DFT (r2SCAN) gives Ba2Sr6Ni (Fm-3m) a magnetic moment per atom of 0.05 μ_B/atom.

hybrid DFT (HSE06) gives monoclinic Ag₄BeGe₂S₇ (Cc) a magnetic moment per atom of 0.00 μ_B/atom.

DFT-PBEsol gives Ti5Si3 (P63/mcm) a magnetic moment per atom of 0.00 μ_B/atom.

DFT (r2SCAN) gives tetragonal Cs₂HgO₂ (I4/mmm) a magnetic moment per atom of 0.00 μ_B/atom.

r²SCAN0 predicts that monoclinic Sr₂₃BeHf₄O₃₂ (Cm) has a magnetic moment per atom of 0.00 μ_B/atom.

DFT (r2SCAN) predicts that monoclinic Nd₂AlGe₂As₄ (C2/m) (remark: 4f moments left out) has a magnetic moment per atom of 0.00 μ_B/atom.

hybrid DFT (HSE06) predicts that In2SbP (I-42d) has a magnetic moment per atom of 0.00 μ_B/atom.

DFT (r2SCAN) predicts that orthorhombic BaTm₂S₄ (Pnma) (remark: 4f moments left out) has a magnetic moment per atom of 0.00 μ_B/atom.

DFT (r2SCAN) gives orthorhombic NaCaLuF₆ (Imm2) a magnetic moment per atom of 0.00 μ_B/atom.

DFT (r2SCAN) gives BaDyCuTe3 (Cmcm) (remark: 4f moments left out) a magnetic moment per atom of 0.00 μ_B/atom.

r²SCAN+rVV10 gives cubic In₃₂CP₃₁ (P4̄3m) a magnetic moment per atom of 0.00 μ_B/atom.

DFT (r2SCAN) gives orthorhombic ZrReP (Pnma) a magnetic moment per atom of 0.00 μ_B/atom.